At the GFN1-xTB (tight binding) level, silicon-III (-3% uniaxial strain parallel to [110]) shows an energy relative to the unstrained cell of 6.112 meV/atom and a uniaxial stress, positive in tension of -3.192 GPa.